Q: What does PET-OMat-S (machine-learned potential) give for Al$_{6}$Si$_{5}$ [R-3c, #167] (+2% [0001] uniaxial strain)?
A: The strain energy is 3.312 meV per atom and the axial stress under uniaxial loading (tensile positive) is 2.713 GPa.

Q: What does PET-MAD-S 1.6 (machine-learned potential) give for η-AuSn4 [Ccce] (+2% biaxial strain in the (001) plane)?
A: The strain energy is 4.664 meV per atom and the mean in-plane stress (negative in compression) is 1.412 GPa.